Ge2Sn3 in C2/m, neutral Sn vacancy (next to 4 Sn), 30-atom cell by PBE → near-Fermi-level density of states (DOS, window half-width ≈ 0.4 eV) 0.276 states/eV per atom
Hf₅C₂N₃ in #12, O dopant on a C site, site fraction 1/6 by PBEsol → near-Fermi-level density of states (DOS, window half-width ≈ 0.4 eV) 0.245 states/eV per atom
BaSrSi4 in I-4m2 by PBE → near-Fermi-level density of states (DOS, window half-width ≈ 0.4 eV) 0.306 states/eV per atom
In2AlP3 in P-3m1, neutral In vacancy, 24-atom cell by RPBE → near-Fermi-level density of states (DOS, window half-width ≈ 0.4 eV) 0.542 states/eV per atom
RbLi₂Au₃ in #164 by PBE → near-Fermi-level density of states (DOS, window half-width ≈ 0.4 eV) 0.251 states/eV per atom, G_H 11.96 GPa, Young's modulus (Voigt–Reuss–Hill average) 31.24 GPa, ω_max(Γ) of the simulation cell 327.1 cm⁻¹, Hill-averaged Poisson ratio 0.306, speed of sound (longitudinal, polycrystalline) 2.308 km/s
TiN in I4/mmm, C substituting for N, under +0.75% of biaxial strain in the (001) plane, 1 in 16 by PBEsol → near-Fermi-level density of states (DOS, window half-width ≈ 0.4 eV) 0.407 states/eV per atom
1T-platinum diselenide, In dopant on a Pt site, site fraction 1/9 by rev-vdW-DF2 → near-Fermi-level density of states (DOS, window half-width ≈ 0.4 eV) 0.311 states/eV per atom
HfMn3Fe3Ge6 in P2 by LDA → near-Fermi-level density of states (DOS, window half-width ≈ 0.4 eV) 0.803 states/eV per atom, spin polarisation near the Fermi level -25.06 %, largest on-site spin moment 1.638 μB
beta-tin(100) surface in #141, 14.8-Å-thick slab by PBE → near-Fermi-level density of states (DOS, window half-width ≈ 0.4 eV) 0.606 states/eV per atom
MgY₂ in #155, neutral Y-site vacancy (next to 6 Mg and 6 Y), 24 atoms/cell by LDA → near-Fermi-level density of states (DOS, window half-width ≈ 0.4 eV) 1.284 states/eV per atom
Ca₂Au₂Pb in #127 by LDA → near-Fermi-level density of states (DOS, window half-width ≈ 0.4 eV) 0.446 states/eV per atom
Mg₃CuO₄ in #221 by SCAN → near-Fermi-level density of states (DOS, window half-width ≈ 0.4 eV) 0.166 states/eV per atom
NiCuSb₂ in #164, neutral Cu on the Ni site, 36 atoms/cell by vdW-DF-cx → near-Fermi-level density of states (DOS, window half-width ≈ 0.4 eV) 0.394 states/eV per atom
WNiSi in #38 by LDA → near-Fermi-level density of states (DOS, window half-width ≈ 0.4 eV) 0.592 states/eV per atom
Ti₆AlSiC₄ in #187, O dopant on a C site (site 1 of 2), site fraction 1/16 by r2SCAN → near-Fermi-level density of states (DOS, window half-width ≈ 0.4 eV) 0.323 states/eV per atom
Pt₅Al₃ in #55 by PBEsol → near-Fermi-level density of states (DOS, window half-width ≈ 0.4 eV) 0.277 states/eV per atom
hexagonal Laves phase YOs₂, Hf dopant on an Y site, site fraction 1/12 by rev-vdW-DF2 → near-Fermi-level density of states (DOS, window half-width ≈ 0.4 eV) 0.914 states/eV per atom
YB₂C₂ in #127 by r2SCAN → near-Fermi-level density of states (DOS, window half-width ≈ 0.4 eV) 0.165 states/eV per atom
Li₇Pb₂ in #65 by r2SCAN → near-Fermi-level density of states (DOS, window half-width ≈ 0.4 eV) 0.170 states/eV per atom
TaTi₃Si₄ in #47, As dopant on a Si site (site 1 of 2), site fraction 1/16 by RPBE → near-Fermi-level density of states (DOS, window half-width ≈ 0.4 eV) 0.583 states/eV per atom
ordered TiGa₀.₅Al₀.₅ in #65, neutral Al-site vacancy, 32 atoms/cell by r2SCAN → near-Fermi-level density of states (DOS, window half-width ≈ 0.4 eV) 0.777 states/eV per atom
TiHfCN in #160, P dopant on a C site, site fraction 1/7 by PBEsol → near-Fermi-level density of states (DOS, window half-width ≈ 0.4 eV) 0.306 states/eV per atom
Au₂Cu₃Al₅ in #12 by PBE → near-Fermi-level density of states (DOS, window half-width ≈ 0.4 eV) 0.234 states/eV per atom
SrCaTiRuO₆ in #47 by PBE → near-Fermi-level density of states (DOS, window half-width ≈ 0.4 eV) 0.363 states/eV per atom, spin polarisation near the Fermi level -2.33 %, largest on-site spin moment 0.119 μB
Si₄CGe₃ in #160 by PBEsol → near-Fermi-level density of states (DOS, window half-width ≈ 0.4 eV) 0.120 states/eV per atom
VSnO₄ in #65, neutral O-site vacancy (next to 1 Sn and 2 V), 24 atoms/cell by LDA (remark: doubtful) → near-Fermi-level density of states (DOS, window half-width ≈ 0.4 eV) 0.475 states/eV per atom
YIr₂Si₂ in #139 by r2SCAN+rVV10 → near-Fermi-level density of states (DOS, window half-width ≈ 0.4 eV) 0.291 states/eV per atom
Hf₃W₃Bi₂ in #155 by AM05 → near-Fermi-level density of states (DOS, window half-width ≈ 0.4 eV) 0.601 states/eV per atom
Se₃S₅ in #8 by PBEsol+D3 → near-Fermi-level density of states (DOS, window half-width ≈ 0.4 eV) 0.440 states/eV per atom
ZnAg3 in P63/mmc by LDA (VWN) → near-Fermi-level density of states (DOS, window half-width ≈ 0.4 eV) 0.278 states/eV per atom
ZrVSi₄ in #22 by r2SCAN → near-Fermi-level density of states (DOS, window half-width ≈ 0.4 eV) 0.308 states/eV per atom
NbWSe4 in Pmmn, neutral Li interstitial, 24-atom cell by PBE+D3(BJ) (remark: doubtful) → near-Fermi-level density of states (DOS, window half-width ≈ 0.4 eV) 0.377 states/eV per atom